Computed values

| compound | space group | system | method | remark | result |
|---|---|---|---|---|---|
| OH/H-terminated Si(100)-(2×1) (one of each per dimer, all OH on the same side of the dimer row) | - | O atom (in a molecule with no bond to the surface; bonded to S; accepting an H bond from O; one of 2 alike) of intact adsorbed MeSO3H, adsorbate coverage of 0.85 per nm² | HSE06 ΔSCF on r2SCAN+rVV10 geometries | not checked against measurements; the surface is metastable, as it has a lower form; at best metastable, as a reacted form is lower | O 1s XPS chemical shift from O bound to S in gas-phase methanesulfonic acid (MSA) -1.24 eV |
| a-Al2O3-coated a-InGa3Zn2O8 | - | O atom (bonded to 3 Al at 1.77 to 1.85 Å; 3.2 Å from the defect's centre; 3.5 Å into the amorphous Al2O3 from the interface) at an O vacancy (charge +2; 1.2 Å into the amorphous Al2O3 from the interface) in a stack | PBEsol ΔSCF on HSE06 geometries | atoms' shifts narrowly missed their lab check; one small model of the interface; includes a wider rearrangement of the stack; atoms move off their sites | E_B − ⟨E_B⟩ for O 1s (average taken inside the amorphous Al2O3 without the defect) 0.73 eV; O 1s initial-state shift with respect to the average binding energy in the interior of the amorphous Al2O3 without the defect 0.72 eV; final-state relaxation component of the oxygen 1s photoemission shift from the average line inside the amorphous Al2O3 before the defect is introduced 0.01 eV |
| hexagonal La2O3 | P-3m1 | Y on La's site next to interstitial O, charge -2, on the O site with 4 La at 2.37 to 2.45 Å, atom: O with 4 La at 2.26 to 3.06 Å and 4 O at 2.69 to 2.85 Å, part of the defect | r2SCAN ΔSCF | such values missed their lab check | O 1s core-level binding energy shift relative to the average over O sites in the perfect crystal -0.66 eV; initial-state O 1s binding-energy shift with respect to the O site average in the pristine crystal -0.66 eV; screening contribution to the O 1s binding-energy shift vs. the oxygen site average in the pristine crystal 0.00 eV |
| amorphous Ga-Zn oxide (Ga:Zn = 5:1) | - | O atom (neighbours Ga at 1.83 Å (which has 4 O), Ga at 1.92 Å (4 O), Zn at 1.98 Å (4 O); 2.48 Å from the defect) at an O vacancy holding one H (charge +1; as H on metal; the missing O was bonded to 3 Ga; nearest metals Ga at 1.8 Å, Ga at 2.3 Å, Ga at 3.1 Å, Zn at 3.1 Å and Ga at 3.5 Å) | HSE06 ΔSCF on r2SCAN geometries | not checked against measurements; a learned potential made the glass; without the cell's charged background, about 0.2 eV higher per unit of positive charge | ΔBE(O 1s) relative to the O mean in the defect-free film 0.21 eV |
| clean (-111) face of ZrO2 in the monoclinic phase | - | O atom (bonded to Mo) of intact adsorbed MoOCl4, adsorbate coverage of 0.75 per nm² | r2SCAN ΔSCF on r2SCAN+rVV10 geometries | not checked against measurements; partly dissociated, with a bond stretched by over 18% | ΔBE(O 1s) vs. O bonded to Mo in MoOCl4(g) -2.52 eV; ΔBE_initial(O 1s) vs. O bonded to Mo in MoOCl4(g) -1.18 eV; final-state contribution to the O 1s core-level shift relative to O bonded to Mo in gas-phase MoOCl4 -1.34 eV |
| α-cristobalite SiO2 (101) with silanol number α_OH = 4.9 nm⁻² (single silanols) | - | O atom (in Cl2HOV; bonded to H and V; donating an H bond to O) of the adsorbed product of the step O-VCl3* + H2O → O-VCl2(OH)* + HCl (earlier: VCl4 binds at O-H and loses Cl as HCl), adsorbate coverage of 0.61 per nm² | r2SCAN ΔSCF on r2SCAN+rVV10 geometries | not checked against measurements; the product may have lower forms | O 1s core-level shift with respect to O bound to 2 H atoms in gaseous H2O -2.42 eV; O 1s binding-energy shift excluding final-state relaxation, relative to O coordinated to 2 H in gaseous H2O 1.03 eV; O 1s BE shift due to final-state effects, referenced to O with 2 bonded H neighbors in H2O vapor -3.45 eV |
| amorphous oxide of In and Zn in the atomic ratio 2:1 | - | O atom (of a hydroxyl; neighbours Zn at 2.08 Å (which has 5 O), In at 2.17 Å (6 O), In at 2.32 Å (6 O); H at 0.981 Å; 0.98 Å from the defect) at interstitial H (charge -1; as a hydroxyl; nearest metals In at 2.2 Å, In at 2.5 Å, Zn at 2.5 Å, In at 2.9 Å and Zn at 3.2 Å) | LAK ΔSCF on r2SCAN geometries | a learned potential made the glass; it may ionize in a larger cell; metals trap two of the electrons, and in HSE06 such forms are almost never as stable as charge +1; without the cell's charged background, about 0.2 eV higher per unit of positive charge | ΔBE(O 1s) relative to the O mean in the defect-free film 1.21 eV |
| monoclinic HfO2(001)/amorphous SiO2 stack | - | O atom (bonded to 3 Hf at 1.97 to 2.26 Å; 5.0 Å from the defect's centre; 2.0 Å into the monoclinic HfO2 from the interface) at a regular Si atom (as a self-trapping site) (charge -2; 1.4 Å into the amorphous SiO2 from the interface) in a stack | PBEsol ΔSCF on HSE06 geometries | atoms' shifts narrowly missed their lab check; one small model of the interface; atoms move off their sites | O 1s CLS vs. the average BE in the defect-free m-HfO2 interior -1.16 eV; initial-state component of the O 1s CLS vs. the mean line in the interior of pristine m-HfO2 -1.16 eV; final-state component of the O 1s CLS vs. the mean line in the interior of pristine m-HfO2 0.00 eV |
| amorphous multicomponent oxide with In, Ga and Zn cations in a mole ratio of 2:3:1 | - | O atom (neighbours Ga at 1.88 Å (which has 4 O), In at 2.13 Å (5 O), In at 2.17 Å (6 O); 2.78 Å from the defect) at an O vacancy (charge +2; the missing O was bonded to 2 In, 1 Ga and 1 Zn; nearest metals In at 2.0 Å, Zn at 2.0 Å, In at 2.4 Å, Ga at 2.6 Å and Ga at 3.6 Å) | r2SCAN ΔSCF | not checked against measurements; a learned potential made the glass; without the cell's charged background, about 0.2 eV higher per unit of positive charge | ΔBE(O 1s) relative to the O mean in the defect-free film -0.26 eV |
| amorphous Al2O3 with 7.2 OH per nm² | - | O atom (in H2O; bonded to 2 H, and to Al of the surface; donating 2 H bonds to O) of reacted OH (turned into H2O (with H from the slab, on Al)), coverage 0.90 per nm² | PBEsol ΔSCF on r2SCAN+rVV10 geometries | not checked against measurements; one small patch, and a learned potential made the glass; the surface is metastable, as it has a lower form; other products may be lower | O 1s core-level shift with respect to O bound to 2 H atoms in gaseous H2O -2.04 eV |
| adsorbate-free (100) surface of Si0.5Ge0.5 with p(2×2)-ordered tilted dimers | - | O atom (bonded to C, and to Si of the surface) of intact adsorbed acetylacetone (enol), adsorbate coverage of 0.82 per nm² | HSE06 ΔSCF on r2SCAN+rVV10 geometries | not checked against measurements; one random arrangement of the alloy | core-level shift (CLS) of O 1s with respect to O bound to C in the free acetylacetone molecule -0.46 eV |
| amorphous oxide of In and Ga in the atomic ratio 2:1 | - | O atom (neighbours Ga at 1.80 Å (which has 4 O), Ga at 1.82 Å (4 O), In at 2.20 Å (6 O); 2.54 Å from the defect) at an O vacancy (charge +2; the missing O was bonded to 1 In and 2 Ga; nearest metals Ga at 2.6 Å, In at 2.7 Å, In at 2.9 Å, Ga at 2.9 Å and Ga at 3.5 Å) | LAK ΔSCF on r2SCAN geometries | not checked against measurements; a learned potential made the glass; includes a lasting rearrangement of the glass; without the cell's charged background, about 0.2 eV higher per unit of positive charge | ΔBE(O 1s) relative to the O mean in the defect-free film 0.64 eV |
| amorphous multicomponent oxide with In, Ga and Zn cations in a mole ratio of 1:3:2 | - | O atom (of those within 4 Å) whose 1s level changes most at interstitial H (charge -1) | r2SCAN ΔSCF | not checked against measurements; a learned potential made the glass; without the cell's charged background, about 0.2 eV higher per unit of positive charge; some sites aren't minima in HSE06; some sites include a lasting rearrangement of the glass; most sites probably have a lower form | mean O 1s core-level binding-energy shift over the 6 sites bonded to 1 In, 1 Ga and 1 Zn (relative to the O mean in the defect-free film) -0.73 eV; mean O 1s core-level binding-energy shift over the 4 sites bonded to 1 In, 1 Ga and 2 Zn (relative to the O mean in the defect-free film) -0.48 eV |
| amorphous Ga-Zn oxide (Ga:Zn = 1:5) | - | O atom (neighbours Zn at 2.00 Å (which has 4 O), Zn at 2.01 Å (4 O), Zn at 2.05 Å (4 O), Zn at 2.06 Å (4 O); 2.86 Å from the defect) at an O vacancy (charge +2; the missing O was bonded to 1 Ga and 3 Zn; nearest metals Zn at 2.2 Å, Zn at 2.4 Å, Zn at 2.8 Å, Ga at 2.9 Å and Ga at 3.1 Å) | LAK ΔSCF on r2SCAN geometries | not checked against measurements; a learned potential made the glass; includes a lasting rearrangement of the glass; without the cell's charged background, about 0.2 eV higher per unit of positive charge | ΔBE(O 1s) relative to the O mean in the defect-free film -0.03 eV |
| amorphous multicomponent oxide with In, Ga and Zn cations in a mole ratio of 1:4:1 | - | O atom (neighbours Ga at 1.84 Å (which has 4 O), Ga at 1.87 Å (5 O), In at 2.19 Å (5 O)), sample 4, generated by quenching, no defect introduced | LAK ΔSCF on r2SCAN geometries | not checked against measurements; a learned potential made the glass | ΔBE(O 1s) relative to the O mean in the defect-free film 0.08 eV |
| amorphous multicomponent oxide with In, Ga and Zn cations in a mole ratio of 3:2:1 | - | O atom (neighbours Ga at 1.89 Å (which has 4 O), In at 2.25 Å (5 O), In at 2.35 Å (6 O), In at 2.36 Å (5 O); 2.48 Å from the defect) at an O vacancy holding one H (charge +1; as H on metal; the missing O was bonded to 4 In; nearest metals In at 2.0 Å, In at 2.2 Å, In at 2.2 Å, In at 2.3 Å and Ga at 3.3 Å) | LAK ΔSCF on r2SCAN geometries | not checked against measurements; a learned potential made the glass; without the cell's charged background, about 0.2 eV higher per unit of positive charge | ΔBE(O 1s) relative to the O mean in the defect-free film -0.09 eV |